Relaxed structures from a DFT study of interstitial H near the interface of SiO2 on the polar faces of 4H-SiC (model 3)

They can include metastable forms and reference structures, such as a clean host or a free molecule. Learned potentials proposed many of the starting structures, and made any amorphous part.

A periodic cell (C182H17O124Si238, net moment 1 μB), relaxed in HSE06:
561
Lattice="10.6704 11.089 0 -11.524 11.089 0 -0.2774 0.1456 26.3739" pbc="T T T"
C 4.112 4.494 0.616
C 3.27 7.483 0.594
C 3.688 15.585 0.607
C 2.842 18.577 0.592
C -0.973 3.013 0.739
C -5.593 9.649 0.688
C 5.504 9.644 0.689
C -3.495 11.881 0.681
C 7.601 11.877 0.682
C -6.5 12.616 0.713
C 4.597 12.614 0.708
C -1.399 14.103 0.742
C -4.396 14.856 0.686
C 6.703 14.855 0.682
C 0.034 0.054 0.758
C 1.952 2.183 0.758
C 1.148 5.221 0.755
C -1.806 5.97 0.8
C -4.79 6.712 0.768
C 6.306 6.709 0.773
C 0.329 8.174 0.801
C -2.589 8.98 0.823
C 8.507 8.981 0.823
C -8.69 10.414 0.841
C 2.407 10.412 0.841
C -0.393 11.144 0.758
C 1.525 13.273 0.756
C 0.722 16.31 0.754
C -2.233 17.058 0.801
C -0.098 19.262 0.801
Si -7.816 13.84 1.249
Si 3.282 13.841 1.242
Si 0.721 3.498 1.347
Si -2.254 4.244 1.327
Si 2.859 5.74 1.274
Si -6.091 7.944 1.307
Si 5.005 7.94 1.311
Si -6.915 10.887 1.292
Si 4.182 10.884 1.29
Si -1.756 12.355 1.287
Si 9.34 12.354 1.284
Si -4.792 13.118 1.319
Si 6.305 13.117 1.315
Si 0.295 14.588 1.348
Si -2.682 15.333 1.331
Si -5.684 16.071 1.313
Si 5.415 16.072 1.306
Si 2.434 16.831 1.269
Si -0.11 6.458 1.376
Si -3.074 7.206 1.357
Si 2.025 8.659 1.38
Si -0.872 9.447 1.416
Si -3.925 10.185 1.375
Si 7.17 10.182 1.376
Si -0.537 17.546 1.377
Si -3.502 18.294 1.356
Si 1.598 19.749 1.38
Si -1.3 20.535 1.415
Si -9.903 11.634 1.631
Si 1.194 11.634 1.63
C 0.742 3.499 3.237
C -2.249 4.237 3.219
C 2.88 5.73 3.185
C -3.086 7.217 3.238
C -6.093 7.943 3.203
C 5.003 7.94 3.206
C -3.935 10.164 3.246
C 7.16 10.161 3.245
C -6.933 10.889 3.205
C 4.163 10.886 3.203
C -1.799 12.365 3.208
C 9.297 12.364 3.204
C -4.801 13.111 3.207
C 6.295 13.11 3.202
C -7.807 13.85 3.174
C 3.29 13.85 3.168
C 0.315 14.587 3.238
C -2.675 15.326 3.223
C -5.671 16.068 3.202
C 5.426 16.07 3.196
C 2.454 16.82 3.18
C -3.514 18.304 3.239
C -0.102 6.46 3.257
C 2.036 8.665 3.266
C -0.924 9.427 3.291
C -0.53 17.548 3.258
C 1.609 19.755 3.264
C -1.352 20.514 3.289
C -9.914 11.631 3.419
C 1.183 11.632 3.419
Si 2.454 4.001 3.833
Si -3.527 5.476 3.838
Si 4.578 6.214 3.838
Si 5.869 11.386 3.849
Si -3.09 13.598 3.843
Si 8.007 13.598 3.837
Si -6.093 14.344 3.826
Si 5.004 14.345 3.819
Si 2.028 15.091 3.83
Si -3.954 16.563 3.843
Si 4.152 17.306 3.832
Si 0.305 1.793 3.908
Si -0.539 4.737 3.861
Si 1.606 6.944 3.875
Si -1.376 7.697 3.883
Si -4.379 8.434 3.853
Si 6.717 8.431 3.853
Si -7.359 9.17 3.865
Si 3.738 9.168 3.866
Si 0.764 9.885 3.95
Si -2.222 10.653 3.878
Si 8.874 10.651 3.875
Si -5.227 11.388 3.853
Si -8.184 12.137 3.891
Si 2.914 12.137 3.889
Si -0.121 12.882 3.912
Si -0.965 15.825 3.866
Si 1.179 18.033 3.872
Si -1.804 18.784 3.884
Si 0.336 20.973 3.947
C 2.458 3.999 5.735
C -3.525 5.477 5.732
C 4.583 6.213 5.734
C -4.38 8.431 5.745
C 6.716 8.425 5.745
C -5.226 11.384 5.746
C 5.87 11.381 5.741
C -3.091 13.6 5.74
C 8.005 13.601 5.733
C -6.086 14.344 5.725
C 5.011 14.345 5.717
C 2.033 15.089 5.731
C -3.951 16.562 5.738
C 4.156 17.307 5.727
C 0.315 1.786 5.784
C -0.531 4.741 5.751
C 1.608 6.949 5.766
C -1.381 7.696 5.771
C -7.361 9.174 5.758
C 3.737 9.17 5.761
C 0.758 9.899 5.821
C -2.232 10.647 5.769
C 8.863 10.645 5.764
C -8.199 12.134 5.775
C 2.899 12.133 5.773
C -0.111 12.876 5.791
C -0.957 15.827 5.758
C 1.181 18.039 5.763
C -1.811 18.781 5.772
C 0.329 20.986 5.816
Si 6.292 13.11 6.346
Si 5.435 16.073 6.346
Si 0.75 3.515 6.378
Si -2.239 4.244 6.352
Si 2.884 5.718 6.378
Si -0.099 6.464 6.387
Si -3.093 7.201 6.367
Si -6.087 7.937 6.371
Si 5.011 7.932 6.376
Si 2.038 8.667 6.412
Si -0.957 9.414 6.414
Si 7.152 10.146 6.369
Si -3.944 10.151 6.376
Si -6.928 10.894 6.386
Si 4.169 10.891 6.383
Si -9.919 11.637 6.398
Si 1.181 11.64 6.405
Si -1.816 12.372 6.388
Si 9.28 12.372 6.378
Si -4.803 13.112 6.356
Si -7.785 13.862 6.374
Si 3.312 13.862 6.366
Si 0.329 14.603 6.384
Si -2.665 15.331 6.361
Si -5.661 16.07 6.355
Si 2.458 16.81 6.373
Si -0.525 17.553 6.387
Si -3.523 18.287 6.37
Si 1.612 19.757 6.408
Si -1.386 20.501 6.409
C -2.232 4.249 8.23
C -3.086 7.204 8.249
C -4.805 13.11 8.239
C 6.29 13.105 8.226
C 3.306 13.86 8.245
C -2.655 15.335 8.243
C -5.661 16.068 8.242
C 5.432 16.074 8.23
C 0.751 3.515 8.26
C 2.882 5.72 8.268
C -0.092 6.474 8.275
C -6.089 7.934 8.258
C 5.009 7.925 8.266
C 2.033 8.671 8.299
C -0.955 9.419 8.303
C -3.942 10.144 8.264
C 7.152 10.135 8.255
C -6.936 10.892 8.267
C 4.16 10.887 8.263
C -9.926 11.634 8.285
C 1.176 11.641 8.297
C -1.813 12.367 8.264
C 9.283 12.366 8.25
C -7.794 13.859 8.257
C 0.336 14.602 8.27
C 2.456 16.813 8.261
C -0.517 17.564 8.274
C -3.517 18.287 8.254
C 1.608 19.763 8.295
C -1.385 20.504 8.297
Si -4.37 14.84 8.849
Si 6.724 14.84 8.825
Si 2.022 2.276 8.893
Si -0.959 3.001 8.862
Si 4.155 4.489 8.894
Si 1.177 5.236 8.907
Si -1.801 5.979 8.874
Si -4.791 6.712 8.863
Si 6.305 6.7 8.881
Si 3.304 7.434 8.924
Si 0.327 8.194 8.944
Si -2.656 8.916 8.921
Si -5.654 9.657 8.885
Si 5.442 9.651 8.884
Si -8.641 10.401 8.912
Si 2.456 10.398 8.915
Si -0.537 11.146 8.931
Si 10.554 11.142 8.919
Si -3.522 11.877 8.876
Si 7.576 11.866 8.854
Si -6.516 12.624 8.878
Si 4.574 12.621 8.865
Si 1.615 13.369 8.913
Si -1.375 14.09 8.871
Si 3.724 15.576 8.882
Si 0.755 16.328 8.906
Si -2.224 17.069 8.875
Si 2.879 18.527 8.92
Si -0.097 19.286 8.939
Si -3.085 19.999 8.918
C -0.965 2.989 10.737
C -3.942 3.752 10.685
C -4.781 6.715 10.738
C 7.568 11.851 10.723
C 4.564 12.618 10.746
C -1.366 14.08 10.743
C -4.354 14.844 10.719
C 2.006 2.277 10.779
C 1.173 5.238 10.804
C -1.782 5.984 10.757
C 3.295 7.428 10.831
C -2.646 8.909 10.833
C 5.439 9.64 10.767
C -5.655 9.651 10.768
C -8.644 10.408 10.806
C 2.453 10.402 10.807
C 10.541 11.148 10.825
C -0.544 11.155 10.839
C -3.532 11.872 10.754
C -6.526 12.627 10.764
C 1.622 13.374 10.817
C -7.374 15.575 10.79
C 3.716 15.577 10.773
C 0.754 16.333 10.803
C -2.2 17.079 10.753
C -5.211 17.783 10.766
C 2.872 18.523 10.829
C -3.074 19.986 10.829
C 0.334 8.209 10.862
C -0.087 19.306 10.854
Si -2.227 4.247 11.293
Si -5.226 4.985 11.291
Si -4.806 13.13 11.335
Si 6.29 13.106 11.267
Si -2.622 15.343 11.296
Si 0.719 3.512 11.387
Si -3.076 7.159 11.427
Si -6.073 7.92 11.384
Si 5.02 7.909 11.392
Si -3.946 10.145 11.388
Si 7.149 10.131 11.38
Si -6.926 10.893 11.389
Si 4.17 10.886 11.384
Si -9.937 11.642 11.414
Si 1.179 11.648 11.431
Si -1.857 12.389 11.425
Si 9.228 12.378 11.411
Si -7.815 13.852 11.405
Si 0.322 14.605 11.397
Si -5.642 16.053 11.357
Si -0.507 17.576 11.444
Si -3.5 18.24 11.435
Si 2.87 5.698 11.472
Si -0.089 6.477 11.456
Si -9.046 8.699 11.491
Si 2.047 8.694 11.489
Si -0.95 9.44 11.511
Si 3.336 13.865 11.459
Si 2.447 16.792 11.471
Si -1.381 20.523 11.504
C -2.202 4.259 13.112
C -5.244 4.99 13.102
C 6.285 13.084 13.074
C -2.565 15.364 13.105
C -4.819 13.14 13.18
C -5.648 16.027 13.21
C 0.672 3.521 13.265
C -3.07 7.111 13.349
C -6.064 7.889 13.256
C 5.027 7.87 13.262
C -3.959 10.127 13.259
C 7.136 10.102 13.253
C -6.907 10.892 13.273
C 4.191 10.88 13.266
C -9.952 11.665 13.295
C 1.182 11.682 13.312
C -1.913 12.409 13.347
C 9.168 12.39 13.335
C -7.866 13.835 13.304
C 0.307 14.613 13.273
C 2.865 5.67 13.43
C -0.063 6.492 13.374
C -9.009 8.729 13.432
C 2.082 8.722 13.424
C 3.377 13.87 13.437
C 2.445 16.771 13.434
C -0.472 17.6 13.35
C -3.495 18.185 13.358
C -0.944 9.47 13.469
C -1.377 20.548 13.464
Si 0.218 1.795 13.819
Si -2.823 2.658 13.836
Si 6.741 8.342 13.838
Si -4.35 8.363 13.828
Si -5.203 11.436 13.797
Si 5.898 11.422 13.76
Si -0.181 12.896 13.825
Si -6.133 14.32 13.819
Si -0.603 4.768 13.871
Si -3.568 5.268 13.86
Si 4.635 6.133 13.883
Si -8.211 12.099 13.87
Si 2.937 12.113 13.907
Si -3.196 13.793 13.876
Si 5.223 14.392 13.866
Si -0.953 15.876 13.866
Si -3.926 16.341 13.901
Si 4.214 17.235 13.85
Si 2.343 3.91 13.994
Si 1.651 6.996 14.031
Si -1.384 7.691 14.002
Si -7.232 9.168 13.964
Si 3.859 9.158 13.957
Si -2.317 10.677 13.99
Si 8.771 10.66 13.982
Si 1.979 15.003 14.03
Si 1.228 18.092 14.034
Si -1.805 18.772 13.996
Si -10.302 9.991 14.056
Si 0.808 9.998 14.058
C -3.938 3.732 15.08
C -3.807 14.974 15.322
O 0.077 1.871 15.43
O -5.081 11.617 15.412
O 6.032 11.654 15.373
O -0.333 12.973 15.435
O -0.902 4.844 15.503
O -6.209 5.948 15.457
O 4.84 5.982 15.493
H -1.402 7.66 15.483
O 6.709 8.244 15.463
O -4.363 8.269 15.45
O 2.998 11.93 15.529
O -8.132 11.962 15.496
O -1.099 16.018 15.51
H -1.814 18.739 15.477
O 2.038 3.631 15.629
O -6.843 9.137 15.595
O 4.238 9.145 15.585
O -2.626 10.693 15.624
O 8.46 10.678 15.617
O 1.782 7.198 15.667
O 1.016 10.248 15.702
O -10.084 10.256 15.699
O 1.648 14.712 15.66
O 1.315 18.266 15.68
H -4.713 14.707 15.867
H -3.048 15.178 16.062
H -3.936 3.723 16.164
Si 7.116 11.104 16.436
Si 1.003 2.656 16.488
Si -5.511 8.747 16.483
Si 5.556 8.743 16.483
Si -3.968 11.097 16.457
Si 0.599 13.738 16.5
Si -9.13 11.279 16.57
Si 1.974 11.257 16.582
Si -0.588 4.897 17.086
Si -6.332 6.051 17.053
Si 4.708 6.062 17.086
Si -0.907 16.009 17.113
Si 1.865 6.765 17.224
Si 1.483 17.868 17.241
O -4.758 9.937 17.286
O 6.307 9.952 17.258
O 1.276 12.534 17.318
O -9.83 12.552 17.311
O 0.001 3.443 17.482
O 0.587 5.883 17.483
O 3.176 5.886 17.506
O -5.814 7.526 17.493
O 5.214 7.547 17.514
O -3.599 12.291 17.458
O 7.494 12.283 17.454
O -0.408 14.519 17.496
O 2.81 17.008 17.481
O 0.275 16.929 17.622
O 2.721 10.539 17.807
O -8.363 10.571 17.789
O 5.117 15.936 17.77
O -6.007 15.96 17.792
O -1.766 5.505 18.021
O -2.126 16.63 17.99
O 1.823 7.862 18.41
O 1.436 18.99 18.403
Si 7.195 12.745 18.95
Si -3.902 12.763 18.95
O -4.459 14.276 18.996
O 6.634 14.257 19.001
Si -5.767 15.203 19.196
Si 5.325 15.185 19.183
Si -1.463 6.282 19.441
O -0.577 7.656 19.43
Si 2.588 10.543 19.419
Si -8.489 10.559 19.404
Si -1.87 17.398 19.425
O -0.98 18.769 19.417
O -7.023 14.284 19.637
O 4.064 14.263 19.606
Si 0.921 8.228 19.717
O -4.983 11.79 19.677
O 6.12 11.765 19.676
Si 0.518 19.339 19.707
O 1.168 9.838 19.834
O -9.909 9.86 19.827
O -2.509 12.678 19.77
O 8.587 12.674 19.772
O -7.239 9.64 19.898
O 3.839 9.631 19.917
O -3.332 17.818 19.949
O -2.911 6.699 20.001
O -8.43 12.052 20.044
O 2.646 12.041 20.051
O -5.093 5.221 20.311
O -5.494 16.324 20.322
O -0.681 5.187 20.358
O -1.127 16.303 20.372
O -5.212 7.871 20.511
O 5.891 7.885 20.5
Si 3.436 13.281 20.742
Si -4.314 6.556 20.775
Si -7.654 13.287 20.756
Si -4.717 17.671 20.756
Si 4.788 8.945 21.031
Si -6.303 8.952 21.024
O 1.379 7.634 21.165
O 0.962 18.738 21.156
Si -5.228 11.705 21.286
Si 5.865 11.695 21.285
Si -2.448 12.765 21.376
Si 8.64 12.769 21.378
O -5.49 10.173 21.73
O 5.593 10.168 21.741
O -6.481 12.64 21.668
O 4.613 12.638 21.651
O -8.582 14.151 21.749
O 2.525 14.166 21.733
O -1.655 3.176 21.804
Si -0.732 4.492 21.812
O -2.056 14.255 21.799
Si -1.153 15.584 21.815
O 3.829 8.136 22.038
O -7.271 8.165 22.039
O -1.399 11.721 22.008
O 9.699 11.738 22.014
O -3.905 12.34 21.967
O 7.186 12.333 21.967
O 2.805 5.707 22.093
O 2.391 16.814 22.089
Si 2.485 7.284 22.294
O -4.36 17.501 22.328
Si 2.063 18.39 22.291
O 0.709 4.148 22.425
O -3.979 6.366 22.351
O 0.297 15.252 22.408
Si 2.307 4.261 22.618
Si 1.894 15.364 22.605
O -1.452 5.539 22.787
O -1.875 16.595 22.825
O -2.325 9.615 23.279
O 8.753 9.639 23.281
Si -2.845 5.979 23.424
Si -3.263 17.089 23.428
Si -1.591 11.048 23.456
Si 9.501 11.065 23.46
O 2.038 7.599 23.857
O 1.609 18.702 23.852
O -11.226 11.043 24.131
O -0.124 11.042 24.128
O 2.702 4.192 24.203
O 2.29 15.288 24.19
O -2.451 7.26 24.306
O -2.837 18.368 24.297
Si -3.028 8.732 24.437
Si -3.45 19.826 24.437
O -3.334 4.894 24.487
O -4.634 8.646 24.536
O 6.47 8.615 24.547
O -2.505 11.895 24.471
O 8.594 11.922 24.475
O -3.819 16.043 24.496
O -6.267 15.177 24.633
O 4.85 15.225 24.619
O -7.127 9.115 24.7
O 3.978 9.095 24.698
O -5.151 11.126 24.69
O 5.963 11.093 24.684
O -4.343 13.537 24.676
O 6.694 13.509 24.68
O 4.081 6.39 24.774
O 3.651 17.498 24.771
Si 3.907 4.809 25.119
Si -7.923 7.738 25.055
Si 3.179 7.721 25.057
Si 3.487 15.915 25.111
Si -5.709 9.688 25.208
Si 5.395 9.664 25.21
Si -3.932 12.089 25.203
Si 7.16 12.077 25.204
Si -4.777 14.971 25.207
Si 6.326 14.963 25.203
Si -10.703 11.488 25.581
Si 0.394 11.488 25.58
O 1.363 1.968 25.733
O 0.934 13.058 25.731
O -2.54 9.404 25.814
O 8.553 9.416 25.814
O -9.356 10.556 25.808
O 1.741 10.557 25.808
H -1.214 3.182 26.016
H 0.817 5.359 26.032
H -5.048 6.862 26.048
H -6.771 12.745 25.989
H 4.327 12.741 25.984
H -1.643 14.271 26.018
H 0.387 16.447 26.031
H -2.054 6.135 26.085
H 6.047 6.855 26.053
H 0.051 8.332 26.078
H -2.481 17.222 26.086
H -0.378 19.418 26.078
